DFT results

a collision-limit estimate on r²SCAN-D4//PBE0-D3(BJ) run on the gas-phase reaction Hf(NMe2)3(OiPr) → Hf(NMe2)3 + OiPr (remark: not checked against measurements) finished: log₁₀ of the upper-bound high-pressure-limit rate coefficient in s⁻¹ at 200 °C = -34.7, log₁₀ of the upper-bound high-pressure-limit rate coefficient in s⁻¹ at 300 °C = -25.3, log₁₀ of the upper-bound high-pressure-limit rate coefficient in s⁻¹ at 400 °C = -18.6
a collision-limit estimate on ωB97M-V//PBE0-D3(BJ) run on gas-phase reaction Si2H6 → SiH2(SiH3) + H (remark: not checked against measurements) finished: log₁₀ of the upper-bound high-pressure-limit rate coefficient in s⁻¹ at 200 °C = -23.7, log₁₀ of the upper-bound high-pressure-limit rate coefficient in s⁻¹ at 300 °C = -16.5, log₁₀ of the upper-bound high-pressure-limit rate coefficient in s⁻¹ at 400 °C = -11.4
a collision-limit estimate on ωB97M-V//PBE0-D3(BJ) run on gas-phase reaction Hf(NHMe)(NMe2)3 → Hf(NMe2)3 + NHMe (remark: not checked against measurements) finished: log₁₀ of the upper-bound high-pressure-limit rate coefficient in s⁻¹ at 200 °C = -27.2, log₁₀ of the upper-bound high-pressure-limit rate coefficient in s⁻¹ at 300 °C = -19.2, log₁₀ of the upper-bound high-pressure-limit rate coefficient in s⁻¹ at 400 °C = -13.6
a collision-limit estimate on ωB97M-V//PBE0-D3(BJ) run on gas-phase reaction Al(NCO)3 → Al(NCO)2 + NCO (remark: not checked against measurements) finished: log₁₀ of the upper-bound high-pressure-limit rate coefficient in s⁻¹ at 200 °C = -38.7, log₁₀ of the upper-bound high-pressure-limit rate coefficient in s⁻¹ at 300 °C = -28.6, log₁₀ of the upper-bound high-pressure-limit rate coefficient in s⁻¹ at 400 °C = -21.5
a collision-limit estimate on PBE0-D3(BJ) run on gas-phase reaction TiCl4(SMe2) → TiCl4 + Me2S (remark: not checked against measurements) finished: log₁₀ of the upper-bound high-pressure-limit rate coefficient in s⁻¹ at 200 °C = 11.9, log₁₀ of the upper-bound high-pressure-limit rate coefficient in s⁻¹ at 300 °C = 13.0
a collision-limit estimate on r²SCAN-D4//PBE0-D3(BJ) run on gas-phase reaction TaCl4(NiPr2) → TaCl4 + NiPr2 (remark: not checked against measurements) finished: log₁₀ of the upper-bound high-pressure-limit rate coefficient in s⁻¹ at 200 °C = -11.8, log₁₀ of the upper-bound high-pressure-limit rate coefficient in s⁻¹ at 300 °C = -6.2, log₁₀ of the upper-bound high-pressure-limit rate coefficient in s⁻¹ at 400 °C = -2.4
a collision-limit estimate on CCSD(T)//PBE0-D3(BJ) run on gas-phase reaction Li(dmae) → Li + dmae, dmae: 2-dimethylaminoethoxo (remark: not checked against measurements) finished: log₁₀ of the upper-bound high-pressure-limit rate coefficient in s⁻¹ at 200 °C = -30.0, log₁₀ of the upper-bound high-pressure-limit rate coefficient in s⁻¹ at 300 °C = -21.8, log₁₀ of the upper-bound high-pressure-limit rate coefficient in s⁻¹ at 400 °C = -16.0
a collision-limit estimate on ωB97M-V//PBE0-D3(BJ) run on gas-phase reaction [Ca(OiPr)2]2 → 2 Ca(OiPr)2 (remark: not checked against measurements) finished: log₁₀ of the upper-bound high-pressure-limit rate coefficient in s⁻¹ at 200 °C = -5.5, log₁₀ of the upper-bound high-pressure-limit rate coefficient in s⁻¹ at 300 °C = -0.6, log₁₀ of the upper-bound high-pressure-limit rate coefficient in s⁻¹ at 400 °C = 2.8
a collision-limit estimate on r²SCAN-D4//PBE0-D3(BJ) run on the gas-phase reaction [GaEt]2 → 2 GaEt (remark: not checked against measurements) finished: log₁₀ of the upper-bound high-pressure-limit rate coefficient in s⁻¹ at 200 °C = 10.4, log₁₀ of the upper-bound high-pressure-limit rate coefficient in s⁻¹ at 300 °C = 11.8, log₁₀ of the upper-bound high-pressure-limit rate coefficient in s⁻¹ at 400 °C = 12.8
a collision-limit estimate on ωB97M-V//PBE0-D3(BJ) run on the gas-phase reaction [Ag(OH)]2 → 2 Ag(OH) (remark: not checked against measurements) finished: log₁₀ of the upper-bound high-pressure-limit rate coefficient in s⁻¹ at 200 °C = -2.1, log₁₀ of the upper-bound high-pressure-limit rate coefficient in s⁻¹ at 300 °C = 1.3, log₁₀ of the upper-bound high-pressure-limit rate coefficient in s⁻¹ at 400 °C = 3.6
a collision-limit estimate on PBE0-D3(BJ) run on gas-phase reaction HfI → Hf + I (remark: not checked against measurements; spin-orbit coupling is treated only roughly) finished: log₁₀ of the upper-bound high-pressure-limit rate coefficient in s⁻¹ at 200 °C = -19.3, log₁₀ of the upper-bound high-pressure-limit rate coefficient in s⁻¹ at 300 °C = -13.4, log₁₀ of the upper-bound high-pressure-limit rate coefficient in s⁻¹ at 400 °C = -9.3
a collision-limit estimate on CCSD(T)//PBE0-D3(BJ) run on gas-phase reaction Lu(NMe2)3 → Lu(NMe2)2 + NMe2 (remark: not checked against measurements) finished: log₁₀ of the upper-bound high-pressure-limit rate coefficient in s⁻¹ at 200 °C = -18.0, log₁₀ of the upper-bound high-pressure-limit rate coefficient in s⁻¹ at 300 °C = -11.4, log₁₀ of the upper-bound high-pressure-limit rate coefficient in s⁻¹ at 400 °C = -6.8